Computed values

We ran r2SCAN+rVV10//rev-vdW-DF2 on CHCHCHC adsorbed on Al/Cu-terminated θ-CuAl2(101) (remark: the same calculation in rev-vdW-DF2 missed its lab check) and found that its formation energy (against CH4(g) and H2(g)) is 5.98 eV.

We ran optB88-vdW//rev-vdW-DF2 on CHCH(CH)O adsorbed on Rh(100) (remark: the same calculation in rev-vdW-DF2 missed its lab check) and found that its formation energy (against CH4(g), H2O(g) and H2(g)) is 3.64 eV.

When H(ads) on Ru(10-15) predosed with H to 11.8 atoms per nm² (slab cell with a surface area of 1.69 nm²) is calculated with optB88-vdW//rev-vdW-DF2 (remark: the same calculation in rev-vdW-DF2 missed its lab check on clean surfaces), the formation energy (against H2(g)) is -0.21 eV.

When SiH<sub>3</sub>SiH<sub>2</sub> adsorbed on an IrSi(011) slab (axes b < a < c), Si-terminated and precovered with 8.9 Cl per nm² (slab cell with a surface area of 1.57 nm²) is calculated with RPBE//rev-vdW-DF2 (remark: the same calculation in rev-vdW-DF2 missed its lab check on clean surfaces), the formation energy (against SiH4(g) and H2(g)) is 0.18 eV.

We ran optB88-vdW//rev-vdW-DF2 on CH<sub>3</sub>CH<sub>2</sub>CH<sub>2</sub>C on the Al-terminated (10-11) surface of Ni<sub>2</sub>Al<sub>3</sub> (remark: the same calculation in rev-vdW-DF2 missed its lab check) and found that its formation energy (against CH4(g) and H2(g)) is 1.96 eV.

We ran optB88-vdW//rev-vdW-DF2 on CF<sub>2</sub>C(O)CC(CF<sub>3</sub>)O adsorbed on the Al/Cu-terminated (001) surface of η2-CuAl, indexed with b < c < a (remark: the same calculation in rev-vdW-DF2 missed its lab check) and found that its formation energy (against H2O(g), CH4(g), HF(g) and H2(g)) is 7.08 eV.

We ran HSE06 hybrid DFT on interstitial O at the interface between SiO<sub>2</sub> and Si<sub>0.75</sub>Ge<sub>0.25</sub>(001) strained to the Si lattice (0.1 Å into the Si0.75Ge0.25 from interface 1, bonded to 2 Si at charge 0, bonded to 2 Si at charge -2, Fermi level at the VBM of Si0.75Ge0.25, against O2 molecules) (remark: one site in one model; not checked against measurements) and found that its formation energy (charge 0) is -3.90 eV.

We ran r2SCAN meta-GGA on the oxygen vacancy near the interface between Al<sub>2</sub>O<sub>3</sub> and As-terminated GaAs(001) (2.5 Å into the amorphous Al2O3 from interface 1, the upper As-terminated (001) face of GaAs against Al2O3, at a site bonded to 3 Al, Fermi level at the VBM of GaAs, against O2 molecules) (remark: one site in one model; a lower structure may be missing; not checked against measurements) and found that its formation energy (charge +2) is 8.09 eV.

When O-vacancy defect near the interface between SiO<sub>2</sub> and Ge(001) (2.8 Å into the amorphous SiO2 from interface 2, at a site bonded to 2 Si, Fermi level at the VBM of Ge, against O2 molecules) is calculated with r2SCAN meta-GGA (remark: one site in one model; not checked against measurements), the formation energy (charge +1) is 7.53 eV and the formation energy (charge 0) is 5.60 eV.

When interstitial Cl in amorphous In-Ga-Zn oxide (In:Ga:Zn = 1:3:2) (at a site where it rests at charge -1 as a chloride ion, with Cl bonded to Ga at 2.35 Å, Ga at 2.55 Å, Fermi level at the conduction band minimum, against ½Cl2) is calculated with HISS (remark: a learned potential made the glass; not checked against measurements; one site in one model; includes a lasting rearrangement of the glass), the formation energy (charge -1) is -1.49 eV.

We ran HISS on an extra carbon atom in an interstitial position near the Al<sub>2</sub>O<sub>3</sub>/SiC(0001) boundary (4H polytype) (3.1 Å into the amorphous Al2O3 from interface 1, the Si face, (0001), of 4H-SiC against Al2O3, bonded to 1 Al + 2 O at charge +2, bonded to 4 Al at charge -4, Fermi level at the VBM of 4H-SiC, against graphite) (remark: one site in one model; its depth differs with its charge; not checked against measurements) and found that its formation energy (charge +2) is 1.35 eV and its formation energy (charge +1) is 2.70 eV.

When SiCl adsorbed on Ni-terminated δ-Ni2Si(100) (axes b < a < c) precovered with 9.6 SiCl per nm² (slab cell with a surface area of 1.05 nm²) is calculated with RPBE//rev-vdW-DF2 (remark: the same calculation in rev-vdW-DF2 missed its lab check on clean surfaces; the surface itself rearranges; the layer rearranges into a higher form than its reference, and a lower one may exist; an adsorbed state may be short-lived), the formation energy (against SiH4(g), HCl(g) and H2(g)) is 2.38 eV and the change in adsorption energy from the clean surface (positive if weaker) is 3.81 eV.

When Sc(N(CH3)2) adsorbed on Sc/Si-terminated ScSi(010) (axes c < a < b) is calculated with r2SCAN+rVV10//rev-vdW-DF2 (remark: the same calculation in rev-vdW-DF2 missed its lab check), the formation energy (against Sc(s), CH4(g), NH3(g) and H2(g)) is 1.37 eV.

We ran r2SCAN meta-GGA on an Al vacancy in the near-interface region of Si<sub>3</sub>N<sub>4</sub> on polar-face Al<sub>0.25</sub>Ga<sub>0.75</sub>N (3.2 Å into the Al0.25Ga0.75N from interface 1, the metal face, (0001), of Al0.25Ga0.75N against Si3N4, at a site bonded to 4 N, Fermi level at the VBM of Al0.25Ga0.75N, against fcc Al) (remark: one site in one model; not checked against measurements) and found that its formation energy (charge 0) is 9.04 eV.

We ran r2SCAN meta-GGA on interstitial F near the interface of amorphous HfO2 on amorphous InGaZn4O7 (4.6 Å into the amorphous HfO2 from interface 1, bonded to 2 Hf at charge +1, bonded to 3 Hf at charge -1, Fermi level at the VBM of amorphous InGaZn4O7, against F2 molecules) (remark: one site in one model; not checked against measurements) and found that its formation energy (charge -1) is -1.24 eV.

We ran r2SCAN+rVV10//rev-vdW-DF2 on CHCC adsorbed on Hf/N-terminated HfN(100) (remark: the same calculation in rev-vdW-DF2 missed its lab check) and found that its formation energy (against CH4(g) and H2(g)) is 4.64 eV.